Task: estimate the PBEsol on HSE06 geometries result for interstitial H (charge -1; 3.9 Å into the amorphous GeO2 from the interface; nearest its centre are H at 0.0 Å, H at 0.7 Å and O at 2.5 Å) in a stack of GeO2 layer on the (001) surface of germanium (remark: atoms' shifts narrowly missed their lab check; one small model of the interface; a bond of the stack has broken).
Answer: defect-induced Ge 2p core-level binding energy shift (initial-state approximation, mean of 2 atoms at 3.2 Å from the defect centre) -0.04 eV, defect-induced O 1s core-level binding energy shift (initial-state approximation, mean of 2 atoms at 3.3 Å from the defect centre) -0.08 eV, change in initial-state Ge 2p binding energy caused by the defect at one atom 3.3 Å from its centre -0.06 eV, initial-state O 1s core-level shift (CLS) in binding energy due to the defect for a single atom at 3.4 Å from its centre (lower in value of 2 inequivalent sites there) -0.06 eV, defect-induced initial-state O 1s binding-energy shift for one atom 3.4 Å from the defect center (higher-valued of 2 site types at that distance) 0.00 eV and change in initial-state Ge 2p binding energy caused by the defect at one atom 3.4 Å from its centre -0.12 eV